First-principles data

Fe2IrPt5 (Pbam) | DFT-r2SCAN | minimum iron–iridium bond distance d_min: 2.69 Å | minimum iron–platinum bond distance d_min: 2.71 Å | minimum Pt–Pt interatomic distance: 2.71 Å